{"formula": "Sc2IrSn", "sg": "P4/mmm", "xc": "DFT-r2SCAN", "remark": "doubtful", "mean carrier speed at the Fermi energy [10⁵ m/s]": 3.922}
{"formula": "NbRuNiCu", "sg": "Pmmm", "xc": "vdW-DF2", "mean carrier speed at the Fermi energy [10⁵ m/s]": 3.334}
{"formula": "SnAuAgIn", "sg": "I-4m2", "xc": "DFT-PBEsol", "remark": "doubtful", "mean carrier speed at the Fermi energy [10⁵ m/s]": 9.683}
{"formula": "Pt₃Rh", "sg": "Pm3̄m, No. 221", "case": "at 2 gigapascals", "xc": "DFT-HSE06", "remark": "doubtful", "mean carrier speed at the Fermi energy [10⁵ m/s]": 3.921}
{"formula": "ZnGe", "sg": "Cmc2₁, No. 36", "xc": "DFT-HSE06", "mean carrier speed at the Fermi energy [10⁵ m/s]": 8.438}
{"formula": "V2MoFe", "sg": "Fm-3m", "xc": "DFT (LDA)", "remark": "doubtful", "mean carrier speed at the Fermi energy [10⁵ m/s]": 2.564}
{"formula": "Zr₃Zn", "sg": "Pm3̄m, No. 221", "xc": "WC", "remark": "doubtful", "mean carrier speed at the Fermi energy [10⁵ m/s]": 2.891}
{"formula": "α-tantalum hemicarbide", "case": "biaxially strained by +1.6% in the (112̄0) plane", "xc": "DFT-r2SCAN", "remark": "doubtful", "mean carrier speed at the Fermi energy [10⁵ m/s]": 4.338}
{"formula": "LaNi₂Ge", "sg": "R3̄m, No. 166", "xc": "HISS", "mean carrier speed at the Fermi energy [10⁵ m/s]": 5.721}
{"formula": "CaYGaSi", "sg": "Amm2, No. 38", "xc": "DFT-r2SCAN", "remark": "doubtful", "mean carrier speed at the Fermi energy [10⁵ m/s]": 2.824}
{"formula": "MgTi₂Zr", "sg": "P4mm, No. 99", "xc": "r²SCAN-L", "remark": "doubtful", "mean carrier speed at the Fermi energy [10⁵ m/s]": 2.002}
{"formula": "IrPt", "sg": "Pmma", "xc": "DFT-r2SCAN", "remark": "doubtful", "mean carrier speed at the Fermi energy [10⁵ m/s]": 3.229}
{"formula": "platinum diantimonide", "sg": "Fm3̄m, No. 225", "xc": "r²SCAN+rVV10", "remark": "doubtful", "mean carrier speed at the Fermi energy [10⁵ m/s]": 7.368}
{"formula": "Ca₂Cu", "sg": "I4/mmm, No. 139", "xc": "HISS", "mean carrier speed at the Fermi energy [10⁵ m/s]": 5.243}
{"formula": "TiNbAl2", "sg": "Fm-3m", "case": "on the lattice of TiNbRu2", "xc": "DFT (LDA)", "mean carrier speed at the Fermi energy [10⁵ m/s]": 3.707}
{"formula": "ZnPtPd₂", "sg": "P4/mmm, No. 123", "xc": "DFT-HSE06", "remark": "doubtful", "mean carrier speed at the Fermi energy [10⁵ m/s]": 4.720}